Crystal & Case & Functional & Remark & Segregation energy from the film's middle (negative if favorable) [eV per Ba] \\
\hline
isolated slab with 6 metal-atom layers built from bulk P42/nmc HfO₂ in the (101) orientation & indexed on a 3.6 × 3.6 × 5.2 Å cell, bare, doped with 1 Ba for Hf and 1 O vacancy per 45 Å² cell, dopants in the second cation layer & PBEsol on r2SCAN+rVV10 geometries & the same calculation in r2SCAN+rVV10 missed its lab check; the doped film is only metastable; includes the doped film's leaving its phase with the dopants in the middle & -0.085 \\